First-principles data

interstitial O near the a-HfO2/a-In3GaZn2O8 interface, 0.3 Å into the amorphous In3GaZn2O8 from interface 2, bonded to 1 Hf + 1 In + 1 O at charge 0, bonded to 2 Hf + 1 In at charge -2 by HSE06 (remark: one site in one model; the glass itself may hold the carrier; its depth differs with its charge; this method missed its lab check) => Fermi level above the amorphous In3GaZn2O8 VBM at which charge states 0 and -2 have equal formation energy 2.15 eV, conduction band minimum of amorphous In3GaZn2O8 minus the (0/-2) charge transition level 0.12 eV, Fermi level above the amorphous HfO2 VBM at which charge states 0 and -2 have equal formation energy 2.12 eV, conduction band minimum of amorphous HfO2 minus the (0/-2) charge transition level 3.43 eV
interstitial O near the interface of amorphous Al2O3 on amorphous In3GaZn2O8, 2.9 Å into the amorphous Al2O3 from interface 2, bonded to 2 Al + 1 In at charge +2, bonded to 2 Al + 1 Zn at charge -2 by HISS (remark: one site in one model; includes a wider rearrangement of the stack; the defect moves or rebonds away from this site; its depth differs with its charge; the same calculation in HSE06 missed its lab check) => Fermi level above the amorphous In3GaZn2O8 VBM at which charge states +2 and +1 have equal formation energy 1.07 eV